Calculations on the Cu_Ga–Si_Ga pair in zinc-blende GaAs in F-43m (charge -1, atom: As with 1 Cu at 2.37 Å, 1 Si at 2.37 Å and 2 Ga at 2.46 Å, 2.4 Å from the defect) with PBEsol ΔSCF on r²SCAN geometries (remark: such values missed their lab check; one k-point can split like atoms by about 0.3 eV) yield a core-level As 3d binding-energy shift (relative to the perfect crystal) of -0.27 eV.